Calculated properties

formula	space group	system	functional	remark	principal ¹⁷O hyperfine value (smallest in size) [MHz]	principal ¹⁷O hyperfine value (middle in size) [MHz]	principal ¹⁷O hyperfine value (largest in size) [MHz]	core-polarization part of the isotropic ¹⁷O hyperfine coupling [MHz]
HZO (HfZrO4)	Pc, no. 7	Ti_Hf–La_Zr, polar orthorhombic phase, Hf and Zr in alternate (001) planes, charge -2, spin 1/2, about C1 symmetry, nucleus: O with 1 Ti at 1.92 Å, 1 Hf at 2.03 Å and 1 La at 2.40 Å, 1.92 Å from the atom with the most spin	HSE06 hybrid DFT	-	2.42	5.32	6.90	-1.50
sapphire (alumina)	-	Mg_Al–F_O, charge -1, spin 1/2, about C1 symmetry, nucleus: O with 4 Al at 1.85 to 1.98 Å, 1.87 Å from the atom with the most spin	HSE06 hybrid DFT	this charge is never the stable one	-93.9	-94.0	-109	2.11
polar orthorhombic hafnium oxide	Pca2_1, no. 29	N_O–N_O, charge +1, spin 1/2, on the O site with 3 Hf at a mean 2.10 Å and the O site with 3 Hf at a mean 2.10 Å, about C1 symmetry, nucleus: O with 4 Hf at 2.11 to 2.25 Å, 3.14 Å from the atom with the most spin	HSE06 hybrid DFT	the electron may be partly the host's own	-1.96	-2.57	-6.66	0.71
monoclinic zirconia	-	Sc_Zr–Ge_Zr, charge 0, spin 1/2, about C1 symmetry, nucleus: O with 3 Zr at 2.11 to 2.17 Å and 1 O at 2.16 Å, 2.16 Å from the atom with the most spin	HSE06 hybrid DFT	a lower, rearranged state exists	0.19	0.39	-208	59.6